Simulation summary

YIrPO [P4/nmm] by DFT-r2SCAN => EFG Vzz (Y) 6.66 ×10²¹ V/m², EFG asymmetry (Y) 0.00, EFG Vzz (P) -4.43 ×10²¹ V/m², EFG asymmetry (P) 0.00, EFG Vzz (O) 1.07 ×10²¹ V/m², EFG asymmetry (O) 0.00
diphosphorus triselenide [P2_1/c] by r²SCAN+rVV10 => Pugh's ratio B/G 1.55, longitudinal sound velocity 3.02 km s⁻¹, S-wave velocity VS 1.78 km s⁻¹, average sound speed v_avg 1.97 km s⁻¹, Debye temperature θD 200 K, κph,min 0.43 W/(m·K)
cupric ferrite [P4_122] by r²SCAN+U => computed direct gap Eg^dir 1.56 eV
Y3CuGeSe7 [P6_3] by DFT-r2SCAN => band gap pressure coefficient 23.8 meV/GPa, computed change in band gap per unit volumetric strain -1.25 eV, computed hydrostatic deformation potential of the lowest direct gap (dE/d ln V) -1.32 eV, bulk modulus −V(∂P/∂V) 52.4 GPa